DFT results

Pt(CH₃)(CO) on Pt(111) by rev-vdW-DF2 -> shortest Pt-Pt bond length at the adsorbate/surface interface 2.61 angstrom, shortest C–Pt bond length between adsorbate and surface 1.97 angstrom, longest Pt-C bond length in the adsorbate 2.03 angstrom, C–H bond distance in the adsorbate 1.10 angstrom, C–O bond distance in the adsorbate 1.18 angstrom
amorphous HfO2 with 6.7 OH per nm², reaction O-[C5H13O2Si]* + MoO2Cl2 → O-MoO2Cl* + [C5H13O2Si]Cl* at a full inhibitor layer of trimethoxy(propyl)silane (bound by Si(nPr)(OMe)3 + H* → SiC5H13O2* + CH4O; 2.5 per nm²), less one molecule per cell,, 1.19 nm² cell by r2SCAN+rVV10 (remark: one patch of a glass that a learned potential made) -> Bader charge of the reacting O atom at the transition state -1.53 e, Bader charge of the reacting Si atom at the transition state 3.19 e, Bader charge of the reacting Mo atom at the transition state 2.56 e, Bader charge of the reacting Cl atom at the transition state -0.56 e
unsupported (110) slab of rutile GeO₂ (space group P42/mnm) containing 3 cation layers, before adsorption by r2SCAN+rVV10 (remark: not checked against measurements) -> surface stress σ_s parallel to the 2.88 Å side of the cell (+ tensile, − compressive) 4.01 N/m, surface stress f_⊥ (perpendicular to the 2.88 Å cell edge, positive for tension) -2.39 N/m, abs. shear surface stress (along the 2.88 Å cell axis) 0.00 N/m
CoSi in P213, Ni on Si's site by PBEsol + defect scattering theory (remark: not checked against measurements; only the initial slope, as a whole at.% may add far less; may not be converged with the cell's size; it's magnetic in only some functionals) -> Δρ_0/c in the dilute limit 386 μΩ cm per at.%